First-principles data

formula & space group & system & experiment & theory & remark & result \\
\hline
Cu2ZnSiTe2S2 & C2 & carriers: holes & - & hybrid DFT (HSE06) & - & hole mass m_h along the lowest-mass direction with the HSE06 hybrid functional 0.21 m_0; m_h* in the heaviest direction (HSE06) 1.71 m_0; assured m*_DOS,h (HSE06) 0.53 m_0; valence band complexity factor N_v*K* from HSE06 1.5; assured hole complexity factor calculated with the HSE06 hybrid functional 1.3; minimum same-k energy spacing between the topmost valence band and the next near the valence band maximum in HSE06 0.24 eV \\
rhombohedral Ag1 O6 Ta1 W1 & R3, rhombohedral & - & - & r2SCAN+rVV10 & - & density 8.24 g/cm^3; E_hull (compound itself excluded from the hull) 28 meV/atom; cohesion energy 6.39 eV atom⁻¹ \\
monoclinic yttrium oxyhydroxide (YO(OH)) & P2_1/m, monoclinic & - & - & hybrid DFT (HSE06) & - & calculated E_g (direct) 5.84 eV; bandgap calculated with spin–orbit coupling (SOC) 5.78 eV \\
tetragonal Ag1 Al2 Cu1 Te4 & I-4, tetragonal & - & - & DFT (r2SCAN) & - & ΔH_f -0.42 eV atom⁻¹ \\
monoclinic Ag2 Cd1 S3 Si1 Te1 & Cm, monoclinic & (001)-oriented surface & - & DFT (r2SCAN) & may be polar & surface energy 0.83 J m-2 \\
cubic Cd1 Gd2 Ru1 & Fm-3m, cubic & - & - & DFT (r2SCAN) & - & net magnetization 3.59 μ_B/atom \\
Ag13Zn2 & P-1 & - & - & r2SCAN+rVV10 & - & atomic volume 16.9 Å3/atom \\
orthorhombic zirconium digermanide (ZrGe2) & Cmcm, orthorhombic & (021)-oriented surface & - & DFT (r2SCAN) & on (021), next to Ge and Zr & r2SCAN E_act for H2_ads dissociation 0.45 eV; r2SCAN E_act for surface dissociation of H2 (gas-phase initial state) 0.342 eV; r2SCAN energy of H2 fragments coadsorbed on neighboring sites -0.21 eV; r²SCAN transition state energy for dissociative chemisorption of H2 0.34 eV \\
CaPt3Si2 & C2/m & (101) surface & - & DFT (r2SCAN) & - & vacuum work function 4.11 eV \\
double perovskite Ba2YBiO6 & Fm-3m & (100) surface & - & HSE06, as a correction to r2SCAN+rVV10 & from the mean of two faces 0.6 eV apart; the crystal distorts in a learned potential & IP_HSE06 5.67 eV; EA (HSE06) 1.73 eV \\
Li4NpO5 & I4/m & - & - & hybrid DFT (HSE06) & - & ΔH_f -2.50 eV atom⁻¹ \\
orthorhombic Al3 La1 O7 Sr1 & Cmm2, orthorhombic & (110)-oriented surface & - & DFT (r2SCAN) & - & surface energy 1.96 J m-2 \\
tetragonal In2 Sb1 Se1 & P4/mmm, tetragonal & - & - & DFT (PBEsol) & - & bulk modulus B_0 59 GPa \\
orthorhombic Ir2 Si1 & Pnma, orthorhombic & (112)-oriented surface & - & DFT (PBEsol) & - & vacuum work function 5.03 eV \\
Ag2GeTe2S & Cmc21 & - & - & DFT (r2SCAN) & - & bulk modulus B_0 46 GPa \\
BiInTe & P-3m1 & - & - & vdW-DF-cx & - & density 7.06 g/cm^3; E_hull (compound itself excluded from the hull) 51 meV/atom; DOS at E_F 0.09 per eV per atom \\
cubic Ga1 La3 & Pm-3m, cubic & - & - & DFT (PBEsol) & - & density 7.15 g/cm^3; E_hull (compound itself excluded from the hull) 36 meV/atom; DOS at E_F 1.33 per eV per atom \\
hexagonal O8 Si1 Sn6 & P6_3mc, hexagonal & - & - & DFT (r2SCAN) & - & surface oxygen vacancy formation energy 4.06 eV \\
monoclinic Br2 Cd1 O2 Pb2 & C2/m, monoclinic & - & - & r2SCAN+rVV10 & - & bulk modulus B_0 35 GPa \\
rhombohedral Mn1 O6 Ti2 Zn1 & R3, rhombohedral & - & - & hybrid DFT (HSE06) & - & ΔH_f -2.64 eV atom⁻¹ \\
monoclinic calcium tungstate (CaWO4) & C2/c, monoclinic & - & CaWO4 (I41/a): Young's modulus = 96 GPa; CaWO4 (tetragonal, I41/a): shear modulus = 37.23 GPa (293 K, Hill average of measured adiabatic single-crystal elastic constants) & DFT (r2SCAN) & - & G 48 GPa; E 123 GPa \\
tetragonal ordered Mg0.5Cd0.5GeAs2 & I-4, tetragonal & point defect Zn_i & - & r2SCAN+rVV10, against HSE06's band edges & - & depth of the donor charge transition level from the CBM 0.09 eV; distance of the deepest charge transition level from the closer band edge 0.31 eV \\
orthorhombic K2 P3 & Fmmm, orthorhombic & - & - & hybrid DFT (HSE06) & - & calculated E_g (direct) 1.27 eV \\
orthorhombic lithium orthothioborate (Li3BS3) & Pnma, orthorhombic & - & - & DFT (r2SCAN) & - & ΔH_f -1.18 eV atom⁻¹ \\
patronite VS4 & C2/c & - & band gap = 1.0 eV (approximate) & hybrid DFT (HSE06) & - & calculated band gap E_g 2.47 eV \\
tetragonal La2 Mg1 O2 Se2 & P-4m2, tetragonal & - & - & r2SCAN+U ΔSCF, scaled to measurement & - & estimated lowest 4f→5d absorption energy of Ce³⁺ 2.85 eV \\
cubic ordered BaHf0.5Ti0.5O3 & Fm-3m, cubic & - & - & r2SCAN, of the electrons alone, at long wavelengths & - & refraction index 2.244; optical birefringence 0.000 \\
tetragonal ordered CaZr0.75Ti0.25V2O8 & I-42m, tetragonal & spin polarization neglected & - & DFT (r2SCAN) & - & ΔH_f -3.00 eV atom⁻¹ \\
monoclinic Ca1 O9 W3 & P2_1/m, monoclinic & - & - & r2SCAN+U & - & density 7.50 g/cm^3; E_hull (compound itself excluded from the hull) 19 meV/atom; DOS at E_F 0.11 per eV per atom \\
La2PdCu5 & Cmcm & - & - & DFT (r2SCAN) & - & density 7.90 g/cm^3; E_hull (compound itself excluded from the hull) 46 meV/atom; cohesion energy 4.20 eV atom⁻¹; DOS at E_F 0.52 per eV per atom \\
hexagonal B1 Ca3 O3 Sb1 & P6_3/mmc, hexagonal & (0001)-oriented surface & - & DFT (r2SCAN) & may be polar & surface energy 1.15 J m-2 \\
DyCoGa & Pnma & - & - & DFT (r2SCAN) & - & ΔH_f -0.48 eV atom⁻¹ \\